Calculated properties

compound & symmetry & functional & remark & result \\
\hline
LaTeF & P4/nmm & DFT (PBEsol) & - & hole conductivity effective mass (directional harmonic mean) 0.379 m_e; G_Hill 38.37 GPa; isotropic Young's modulus in the Voigt–Reuss–Hill (VRH) scheme 98.51 GPa; E − E(P63/mmc) 25.07 meV/atom; Hill-averaged Poisson ratio 0.284 \\
AgNaCdSiS₄ & #82 & mBJ & - & hole conductivity effective mass (directional harmonic mean) 1.769 m_e \\
Sr₂ScNbO₆ & #225 & HSE06 hybrid DFT & doubtful & hole conductivity effective mass (directional harmonic mean) 1.241 m_e \\
CsPbTlCl₆ & #149 & DFT-LDA & doubtful: it relaxed to a cell whose proportions differ from the given one's by over 8% & hole conductivity effective mass (directional harmonic mean) 2.755 m_e; G_Hill 2.61 GPa; isotropic Young's modulus in the Voigt–Reuss–Hill (VRH) scheme 7.32 GPa; stiffness matrix element C11 27.27 GPa; stiffness matrix element C12 24.02 GPa; stiffness matrix element C13 10.44 GPa \\
Sr₂CdO₃ & #71 & DFT (PBEsol) & doubtful & hole conductivity effective mass (directional harmonic mean) 1.097 m_e \\
Ga₂AlInAs₃Sb & #8 & AK13 & - & hole conductivity effective mass (directional harmonic mean) 0.181 m_e \\
K₂Na₂SSe & #99 & DFT-LDA & doubtful & hole conductivity effective mass (directional harmonic mean) 1.253 m_e \\
K₂LiSb & #216 & DFT-LDA & - & hole conductivity effective mass (directional harmonic mean) 0.354 m_e \\
In₃AlP₂Sb₂ & #25 & r2SCAN+SOC & - & hole conductivity effective mass (directional harmonic mean) 0.093 m_e \\
AlPS3Se & P1 & DFT-LDA & doubtful & hole conductivity effective mass (directional harmonic mean) 0.940 m_e \\
K₂HgSe & #225 & DFT (PBEsol) & - & hole conductivity effective mass (directional harmonic mean) 0.519 m_e; G_Hill 12.23 GPa; isotropic Young's modulus in the Voigt–Reuss–Hill (VRH) scheme 30.67 GPa; stiffness matrix element C11 33.20 GPa; stiffness matrix element C12 14.56 GPa \\
GaBiCl6 & P312 & rVV10 & - & hole conductivity effective mass (directional harmonic mean) 3.045 m_e; G_Hill 5.04 GPa; isotropic Young's modulus in the Voigt–Reuss–Hill (VRH) scheme 13.51 GPa; stiffness matrix element C11 32.17 GPa; stiffness matrix element C12 16.72 GPa \\